[DFT (PBE)] As2 Cr1 Cs1 Te7 (C2, monoclinic): mass density = 4.414 g/cm³, nearest-neighbor distance averaged over all atoms = 2.774 Å, lattice parameter a = 10.59 Å, cell parameter along the b axis = 11.20 Å, c-axis length = 7.861 Å, conventional unit-cell parameter β = 97.58 deg
[DFT (PBEsol)] Ga1 In1 N4 O2 P2 (P1, triclinic): mass density = 4.451 g/cm³, nearest-neighbor distance averaged over all atoms = 1.677 Å, lattice parameter a = 5.193 Å, cell parameter along the b axis = 5.211 Å, c-axis length = 5.215 Å, mean Ga–neighbor distance (4 nearest neighbors) = 1.896 Å
[DFT (PBE)] Hf1 O8 W2 Zr1 (C222, orthorhombic): mass density = 8.156 g/cm³, nearest-neighbor distance averaged over all atoms = 2.021 Å, lattice parameter a = 5.707 Å, cell parameter along the b axis = 9.553 Å, c-axis length = 5.717 Å, mean Hf–neighbor distance (6 nearest neighbors) = 2.075 Å
[DFT (PBE)] C5 Nb4 (I4/m, tetragonal): mass density = 6.556 g/cm³, nearest-neighbor distance averaged over all atoms = 2.162 Å, lattice parameter a = 7.050 Å, c-axis length = 4.400 Å, mean C–neighbor distance (4 nearest neighbors) = 2.200 Å